## Ru substituting for Si at the (112)[1-10] symmetric tilt grain boundary in C11b WSi2, most stable site, one solute atom per 0.82 nm²
r²SCAN results
shortest Ru-Si distance from the solute: 2.31 Å
shortest Ru-W distance from the solute: 2.62 Å
Bader charge of the Ru solute: -0.58 e
Hirshfeld magnetic moment of the Ru solute: 0.00 μB
Voronoi volume of the Ru solute: 15.5 Å³